1. Cu2ScCrO4 (space group P-3m1): r²SCAN+U highest phonon frequency ω_max 759 1/cm, average phonon frequency 355 1/cm, Debye temperature θD from the average phonon frequency 682 K, largest phonon band gap 39 1/cm, E_ZPE 66.1 meV per atom, specific isochoric heat capacity cv at T = 298 K 0.529 J g⁻¹ K⁻¹
2. ZnInGaTe2Se2 (space group P1), calculated at 300 K: r²SCAN+rVV10 κL along a in a single 100 nm grain 2.2 W/(m·K), κL along b in a single 100 nm grain 2.4 W/(m·K), κL along c in a single 100 nm grain 3.0 W/(m·K)
3. ZrGa2 (space group Cmmm): r2SCAN vibrational contribution to the free energy at 50 K 29 meV per atom, vibrational contribution to the free energy at 100 K 25 meV per atom, vibrational contribution to the free energy at 200 K 6 meV per atom, vibrational contribution to the free energy at 298 K -24 meV per atom, vibrational contribution to the free energy at 600 K -160 meV per atom, vibrational contribution to the free energy at 1000 K -399 meV per atom
4. AgAuGa2O4 (space group P-6m2), at 300 K: r2SCAN phonon frequency at which cumulative κ_lat reaches 50% of the total 79 1/cm, phonon frequency at which cumulative κ_lat reaches 90% of the total 216 1/cm